Simulation summary

[HSE06 ΔSCF on r2SCAN+rVV10 geometries] β-Si3N4(0001) with 6.0 NH2 and 6.0 NH per nm², N atom (in C10H24MoN3; bonded to C and Mo; one of 2 alike) of the adsorbed product of the step N-H* + Mo(NtBu)2(NMe2)2 → N-Mo(NtBu)2(NMe2)* + HNMe2, coverage 0.67 per nm² (remark: its lab check passed, but had no case like this; the product may have lower forms): N 1s core ionization energy (relative to the vacuum level of the surface with no adsorbate, calibrated using one experimental peak) = 401.41 eV, N 1s binding energy shift relative to the substrate peak = 0.97 eV
[r2SCAN meta-GGA] amorphous InGaZnO4 with a low mass density of 5.24 g cm⁻³, O atom (bonded to 3 In; 3.94 Å from the defect) at an O vacancy (charge +2; the missing O was bonded to 1 In and 2 Zn; nearest metals Zn at 2.2 Å, In at 2.4 Å, Zn at 3.0 Å, Ga at 3.1 Å and Ga at 3.2 Å) (remark: not checked against measurements; a learned potential made the glass; without the cell's charged background, about 0.2 eV higher per unit of positive charge; with the core hole its sign may differ): initial-state O 1s core-level binding energy shift relative to the O average in the defect-free film = -0.34 eV, initial-state contribution to the O 1s binding energy shift, referenced to the same atom with no defect present = 0.15 eV
[transition-state theory on ωB97M-V//PBE0-D3(BJ)] gas-phase reaction SiH2(NHtBu)2 + NH3 → SiH2(NH2)(NHtBu) + tBuNH2 (remark: not checked against measurements; the barrier from the reactants' complex may be much higher): base-10 logarithm of the per-molecule reaction rate in s⁻¹ at 200 °C and p(co-reactant) = 100 Pa = -11.2, base-10 logarithm of the per-molecule reaction rate in s⁻¹ at 300 °C and p(co-reactant) = 100 Pa = -8.9, base-10 logarithm of the per-molecule reaction rate in s⁻¹ at 400 °C and p(co-reactant) = 100 Pa = -7.3
[rev-vdW-DF2] Al–ligand bond scission on Al-terminated RuAl(100) (Al(N(CH3)2)F2* → AlF2* + N(CH3)2*) (remark: this method missed its lab check): forward activation barrier from the adsorbed reactant = 1.34 eV, transition-state level on the energy profile, with the gas-phase reactant as zero = -1.62 eV
[ωB97X-D3(BJ)] gas-phase silylation RuCp2 + SiH4 → Ru(SiH3)Cp + CpH: molar entropy of the transition structure for elementary step 1 of 2 on the singlet PES relative to the separated reactants (298 K, 1 bar) = -122.9 J/(mol K), ZPE(TS) − ΣZPE(separated reactants) for step 1 of 2 on the singlet path = 4.1 kJ mol⁻¹
[optB88-vdW//rev-vdW-DF2] elementary step MoF6* → MoF5* + F* on NH-covered Mo(110) with 5.3 preadsorbed NH per nm², slab cell with a surface area of 1.12 nm² (remark: the same calculation in rev-vdW-DF2 missed its lab check on clean surfaces' barriers; the layer rearranges into a higher form than its reference, and a lower one may exist; DFT didn't follow the whole path; the saddle is mainly another motion than the bond's breaking): forward activation barrier from the adsorbed reactant = 0.05 eV
[r2SCAN-D4//ωB97X-D3(BJ)] the gas-phase ion-pair formation e⁻ + AuCl(C2H4) → AuCl⁻ + C2H4⁺ + e⁻ (remark: not checked against measurements): thermochemical reaction threshold ΔE(0 K) = 10.24 eV
[ωB97X-D3(BJ)] gaseous LaMe2(OH)⁺, doublet, cation of: hydroxodimethyllanthanum: shortest distance from the central lanthanum atom to a ligand carbon atom = 2.410 angstrom, center-to-ligand d_max(La–C) = 2.838 angstrom, distance between La and O = 2.087 angstrom, angle between two La–C bonds = 90 °, smallest C–La–O valence angle = 95 °, θ_max(C–La–O) = 104 °
[r2SCAN+rVV10//rev-vdW-DF2] solid W(C4H6)(C5H5)(allyl) (C4H6 has SMILES C=CC=C), molecular solid, space group: P21/c, formula units per primitive cell: 4, packing: hypothetical, from the Mo analog (remark: the same calculation in rev-vdW-DF2 missed its lab check on differences between like compounds): static-lattice sublimation energy = 103.9 kJ mol⁻¹, Δ_subH at 298 K (approximated by static Δ_subE − 2RT) = 99.0 kJ mol⁻¹
[ωB97M-V//r2SCAN+rVV10] H-covered AlN(000-1), reaction SiH4(g) + H* → SiH3* + H2(g) (exchange with a surface group; the molecule's H atom bonds to the surface group's H atom, and the rest of the molecule stays on the surface) at a surface N atom, H on three top atoms in four, 1.00 nm² cell (remark: not checked against measurements): activation energy with respect to the adsorbed reactant = 0.96 eV, transition-state energy relative to the separated reactants = 0.53 eV, reverse barrier height with respect to the products in their adsorbed state = 0.98 eV, max(Ej − Ei) over all states i and later states j of the reaction path, including the desorbed state = 0.96 eV
[r2SCAN-D4//ωB97X-D3(BJ)] dissociative ionization of gaseous ZnF(OH) to ZnF⁺ + OH + 2e⁻ by electron impact (remark: not checked against measurements): thermochemical reaction threshold ΔE(0 K) = 13.67 eV
[r2SCAN+rVV10] a free-standing (100) film of 8 cation layers cut from tetragonal (P42/nmc) Hf0.5Zr0.5O2, indexed on a 3.6 × 3.6 × 5.2 Å cell, Hf and Zr in alternate planes, with 1 H2O taken up on each face per 37 Å² cell (remark: not checked against measurements; it may have no barrier to the lower form; sensitive to the arrangement of H; only metastable): bulk-referenced out-of-plane strain between cation planes 1 and 2 (labeled from the higher-vacuum-level side) = -8.6 %, bulk-referenced out-of-plane strain between cation planes 2 and 3 (labeled from the higher-vacuum-level side) = 4.5 %, bulk-referenced out-of-plane strain between cation planes 3 and 4 (labeled from the higher-vacuum-level side) = -1.1 %, bulk-referenced out-of-plane strain between cation planes 4 and 5 (labeled from the higher-vacuum-level side) = 2.4 %, bulk-referenced out-of-plane strain between cation planes 5 and 6 (labeled from the higher-vacuum-level side) = -5.0 %, bulk-referenced out-of-plane strain between cation planes 6 and 7 (labeled from the higher-vacuum-level side) = 12.3 %
[transition-state theory on HSE06-D3(BJ)//r2SCAN+rVV10] H-terminated Si(110) except at the reaction site, reaction SiH3CH3(g) → SiH2CH3* + H* (dissociative adsorption; SiH2CH3 goes to the Ge atom and H to the Si atom) at two bonded surface atoms (bare Si and bare Ge), in-plane supercell area 1.25 nm² (remark: r2SCAN+rVV10 missed its lab check on barriers): log10 of the reaction rate per free site in s⁻¹ from the gas at 1 Torr and 400 °C = 1.9, log10 of the reaction rate per free site in s⁻¹ from the gas at 1 Torr and 600 °C = 1.9, log10 of the reaction rate per free site in s⁻¹ from the gas at 1 Torr and 800 °C = 1.9, log10 of the reaction rate per free site in s⁻¹ from the gas at 1 Torr and 1000 °C = 2.0, log10[k(400 °C)/s⁻¹], starting from the adsorbed state = 8.8, log10[k(600 °C)/s⁻¹], starting from the adsorbed state = 9.6
[rev-vdW-DF2] cleavage of a bond to H in SiH2N(C(CH3)(NCH3))(CH3)* forming SiHN(C(CH3)(NCH3))(CH3)* and H* on CsCl-type RuSi(110) terminated by a mixed Ru/Si layer (remark: this method missed its lab check): forward activation barrier from the adsorbed reactant = 0.44 eV
[rev-vdW-DF2] the reaction C2H4* → 2 CH2* on Mo/N-terminated β-Mo2N(001): length of the breaking C-C bond at the TS = 2.35 angstrom, TS imaginary mode frequency with a frozen slab (absolute value) = 285 cm⁻¹, total net Bader charge of the adsorbed species in the TS geometry = -0.94 e, zero-point energy correction to the forward activation energy = -0.05 eV
[rev-vdW-DF2] Si(110) with a chemisorbed hydrogen overlayer, band of the bend of GeH bonded to Ge and two Si (4 modes per cell) at the reacting site before the step H* + H* → H2(g) (at two bonded surface atoms (Ge-H and Ge-H)), 1.3 nm² per periodic cell: intensity-weighted band center in the harmonic approximation = 558 cm⁻¹